Computed values

Formula, Functional, Electron barrier from the first layer into the second [eV], Hole barrier from the first layer into the second [eV], Calculated first layer's gap [eV], Calculated second layer's gap [eV]
"Al0.1875Ga0.8125As0.125Sb0.875/GaSb0.9375As0.0625 heterojunction, pseudomorphic on InAs(001)", HSE06 + spin-orbit coupling, -0.089, -0.100, 0.737, 0.548
"Hg0.25Cd0.75S0.8125Se0.1875/MgTe0.0625Se0.9375 heterojunction, pseudomorphic on InP(001)", HSE06 + spin-orbit coupling, 1.522, 0.223, 1.439, 3.183